- Ba2BiRuO6 [Fm-3m], 99Ru Mössbauer spectrum: r2SCAN Ru isomer shift relative to Ru metal 0.01 mm/s, e²qQ for Ru 0.00 mm/s, V_zz(Ru) -0.033 ×10²¹ V/m², η of the EFG at Ru 0.00
- Au₇Al [Fm-3m, cubic]: r2SCAN intensity reflection coefficient at 450 nm 51 %, intensity reflection coefficient at 550 nm 57 %, intensity reflection coefficient at 633 nm 74 %, intensity reflection coefficient at 650 nm 76 %
- Y2HfInN [P4/mmm]: r2SCAN D(E_F) with spin-orbit interaction 0.56 per eV per atom
- MgPdAgAl [F-43m]: r2SCAN mean net atomic charge of Mg from Bader analysis 1.61 e, mean net atomic charge of Pd from Bader analysis -1.69 e, mean net atomic charge of Ag from Bader analysis -1.12 e, mean net atomic charge of Al from Bader analysis 1.20 e
- NbFe2Ni9 [P4/mmm]: r2SCAN minimum Fe–Ni interatomic distance 2.47 Å, closest Ni–Ni contact distance 2.49 Å, minimum Nb–Ni interatomic distance 2.52 Å
- TlIF [P2₁/c, monoclinic]: r²SCAN+rVV10 formation energy relative to the convex hull 56 meV/atom, energy of cohesion 2.79 eV/atom, theoretical density 6.93 g/cm3, E_form (SOC) -1.167 eV/atom
- ScNbAl2 [P4/mmm]: r2SCAN magnitude of e²qQ/h at the Nb site 35.2 MHz, highest pure quadrupole resonance frequency of niobium 5.87 MHz, V_zz(Al) -2.43 ×10²¹ V/m², η of the EFG at Al 0.14, magnitude of e²qQ/h at the Al site 8.60 MHz, highest pure quadrupole resonance frequency of aluminum 2.57 MHz
- YTi4Rh5 [P4/mmm]: r2SCAN mean net atomic charge of Y from Bader analysis 1.51 e, mean net atomic charge of Ti from Bader analysis 1.48 e, mean net atomic charge of Rh from Bader analysis -1.49 e
- La₂Cr₂C₂N [C2/m, monoclinic]: r2SCAN orbital-resolved DOS at E_F for La 5d (eV⁻¹ per La atom) 0.43, orbital-resolved DOS at E_F for La 4f (eV⁻¹ per La atom) 0.11, orbital-resolved DOS at E_F for Cr 3d (eV⁻¹ per Cr atom) 0.95, orbital-resolved DOS at E_F for C 2p (eV⁻¹ per C atom) 0.19, orbital-resolved DOS at E_F for N 2p (eV⁻¹ per N atom) 0.094
- Sr₃Ag₂Au₃ [Cmcm, orthorhombic]: r2SCAN minimum Ag–Au interatomic distance 2.77 Å, minimum Sr–Ag interatomic distance 3.27 Å, minimum Sr–Au interatomic distance 3.27 Å
- TiCoAl2 [Cmcm]: r2SCAN atomic volume 14.3 Å^3/atom
- BaAg4Ge2 [Cmmm]: r2SCAN Ge 4p orbital occupancy per atom 3.4, centroid of the occupied Ge 4p PDOS (E_F = 0) -2.66 eV
- Sr₂Au₄Al₃Sn [P-4m2, tetragonal]: r2SCAN width of the energy range where the principal components of Re ε differ in sign 0.00 eV, avg. Im ε_inter for λ from 800 to 2500 nm 44
- Hf6RhAl2 [P-62m]: r2SCAN DOS(E_F) 0.89 per eV per atom
- Cd₂(SO₄)(OH)₂ [C2/c, monoclinic]: r2SCAN O 2p orbital occupancy per atom 5.0, centre of gravity of the occupied O 2p states with respect to the top of the valence band -2.92 eV
- CaSc₂Pd₂ [P4/mbm, tetragonal]: r2SCAN unscreened free-carrier plasma energy ħω_p 3.29 eV, lowest-energy plasmon 10.10 eV, plasmonic quality factor −ε_1/ε_2 at 633 nm 0.44, solar absorptance at zero transmittance 43 %, VLT (10 nm film) 43 %, width of the energy range where the principal components of Re ε differ in sign 0.00 eV